Simulation summary

With r²SCAN, we obtain for NiFe₂ [C2/m] a V/N of 11 Å³ per atom.
Calculations on RbBiSe₂O₈ [R3̄] with r²SCAN yield a V/N of 17 Å³ per atom.
With r²SCAN, we obtain for Ni₄Mg₈La [I4/mmm] a V/N of 18 Å³ per atom.
Calculations on MgAgF₃ [R3̄] with r²SCAN yield a V/N of 13 Å³ per atom.
With r²SCAN+U, we obtain for UK₃Cl₆ [P2₁/c] a V/N of 33 Å³ per atom.
Calculations on C₁₀H₁₀BrO₅P [P1̄] with r²SCAN+rVV10 yield a V/N of 10 Å³ per atom.
With r²SCAN, we obtain for CsPbPdF6 [Imma] a V/N of 19 Å³ per atom.
Calculations on CaKAsO₄ [Cmcm] with r²SCAN yield a V/N of 15 Å³ per atom.
With r²SCAN, we obtain for CuKF₆ [R3̄m] a V/N of 14 Å³ per atom.
With r²SCAN, we obtain for Ga₆ZnMg₅ [Immm] a V/N of 18 Å³ per atom.
With r²SCAN+U, we obtain for MgNi2TeO6 [P21/c] a V/N of 10 Å³ per atom.
With r²SCAN, we obtain for FeMn [P4/nmm] a V/N of 13 Å³ per atom.
With r²SCAN+U+rVV10, we obtain for VPuRbCl₆ [P3̄1c] a V/N of 31 Å³ per atom.
With r²SCAN, we obtain for Cu₄Pd₃Ti₂ [C2/m] a V/N of 14 Å³ per atom.
Calculations on SnPuNaCl₆ [P3̄1c] with r²SCAN+rVV10 yield a V/N of 28 Å³ per atom.
With r²SCAN, we obtain for Al₃FeLa [Pm3̄m] a V/N of 19 Å³ per atom.
Calculations on FeLi₈O₆ [P1̄] with r²SCAN+U yield a V/N of 8 Å³ per atom.
With r²SCAN, we obtain for LiSr6Ru2O12 [C2/m] a V/N of 14 Å³ per atom.
Calculations on PbKSbBr₆ [P3̄1c] with r²SCAN+rVV10 yield a V/N of 37 Å³ per atom.
With r²SCAN, we obtain for Na3Si3N5 [P-1] a V/N of 12 Å³ per atom.
With r²SCAN+rVV10, we obtain for Sb₄PTe₇ [P3̄m1] a V/N of 31 Å³ per atom.
Calculations on LaMnPdGe2 [I-4m2] with r²SCAN yield a V/N of 20 Å³ per atom.
With r²SCAN, we obtain for Sc2Ni5GaB2 [P4/mbm] a V/N of 12 Å³ per atom.
With r²SCAN+rVV10, we obtain for Fr2Tl3Cl5 [C2/m] a V/N of 37 Å³ per atom.
Calculations on In₂AuBa₃ [C2/c] with r²SCAN yield a V/N of 39 Å³ per atom.
With r²SCAN, we obtain for USc₃Ba₄O₁₂ [Im3̄m] a V/N of 15 Å³ per atom.
With r²SCAN, we obtain for BiInCa₄ [P4/mmm] a V/N of 37 Å³ per atom.
With r²SCAN, we obtain for PdY₂Ge [Amm2] a V/N of 23 Å³ per atom.
With r²SCAN, we obtain for Rh₃B [Cmcm] a V/N of 12 Å³ per atom.
Calculations on ZrCu7Al5 [Imm2] with r²SCAN yield a V/N of 14 Å³ per atom.
Calculations on La4SnTe3 [I4/mmm] with r²SCAN+rVV10 yield a V/N of 34 Å³ per atom.
Calculations on Cs₂CN₂ [Immm] with r²SCAN+rVV10 yield a V/N of 27 Å³ per atom.